{"formula": "GeCdSn2SbAs3", "sg": "Cm", "xc": "PBEsol+D3", "remark": "doubtful: it includes the strain energy of another functional's geometry", "formation enthalpy [eV atom⁻¹]": 0.08}
{"formula": "BaCu2Si", "sg": "P63/mmc", "xc": "r²SCAN", "formation enthalpy [eV atom⁻¹]": -0.30}
{"formula": "TiCu2", "sg": "P6/mmm", "xc": "LDA", "formation enthalpy [eV atom⁻¹]": -0.14}
{"formula": "Cu3P", "sg": "P6322", "xc": "r²SCAN", "formation enthalpy [eV atom⁻¹]": 0.11, "observed": "Cu3P (P63cm): formation enthalpy -36.2 kcal/mol (298 K)"}
{"formula": "ZrAuAl", "sg": "P-6m2", "xc": "LDA", "formation enthalpy [eV atom⁻¹]": -0.68}
{"formula": "SnSi4Ge2C", "sg": "Cm", "xc": "r²SCAN", "formation enthalpy [eV atom⁻¹]": 0.26}
{"formula": "CsRbMg2Bi2", "sg": "P4mm", "xc": "LDA", "formation enthalpy [eV atom⁻¹]": -0.61}
{"formula": "Cd3ZnTe4", "sg": "P-4m2", "xc": "BLYP", "formation enthalpy [eV atom⁻¹]": -0.51}
{"formula": "YAu2Zn3", "sg": "P6/mmm", "xc": "HSE06", "formation enthalpy [eV atom⁻¹]": -0.54}
{"formula": "Sc2InAl2N5", "sg": "R-3m", "xc": "r²SCAN", "formation enthalpy [eV atom⁻¹]": -1.37}
{"formula": "K2NaN9", "sg": "C2/m", "xc": "vdW-DF3-opt2", "formation enthalpy [eV atom⁻¹]": -0.21}
{"formula": "LiScO2", "sg": "I-42d", "xc": "RPA@r2SCAN", "formation enthalpy [eV atom⁻¹]": -3.03}
{"formula": "Nb2IrAl3", "sg": "P63/mmc", "xc": "r²SCAN", "formation enthalpy [eV atom⁻¹]": -0.71}
{"formula": "HfTaGa", "sg": "Fmmm", "xc": "r²SCAN", "formation enthalpy [eV atom⁻¹]": -0.42}
{"formula": "AgSiSb", "sg": "R3m", "xc": "r²SCAN", "formation enthalpy [eV atom⁻¹]": 0.25}
{"formula": "Mg3Au2Ag3", "sg": "P-62m", "xc": "PBEsol", "formation enthalpy [eV atom⁻¹]": -0.33}
{"formula": "Rh2PdZn3", "sg": "P4/mmm", "xc": "LDA", "remark": "doubtful: it includes the strain energy of another functional's geometry", "formation enthalpy [eV atom⁻¹]": -0.46}
{"formula": "AgPd3AuSn", "sg": "P1", "xc": "PBEsol", "formation enthalpy [eV atom⁻¹]": -0.30}
{"formula": "SnGeSeTe", "sg": "R3m", "xc": "PET-OMAD-S (machine-learned potential)", "formation enthalpy [eV atom⁻¹]": -0.26}
{"formula": "BeZn3S3Se", "sg": "R3m", "xc": "r²SCAN", "formation enthalpy [eV atom⁻¹]": -0.96}
{"formula": "NiGaAs", "sg": "P4/nmm", "xc": "PBEsol", "formation enthalpy [eV atom⁻¹]": -0.21}
{"formula": "W3N", "sg": "P6322", "xc": "r²SCAN", "formation enthalpy [eV atom⁻¹]": -0.04}
{"formula": "ZnAlAsSe", "sg": "R3m", "xc": "PBEsol", "formation enthalpy [eV atom⁻¹]": -0.55}
{"formula": "CdSiAs2", "sg": "P-4m2", "xc": "PET-OMAD-S (machine-learned potential)", "formation enthalpy [eV atom⁻¹]": -0.02, "observed": "CdSiAs2 (I-42d): formation enthalpy -74.5 kJ/mol, or -0.193 eV/atom"}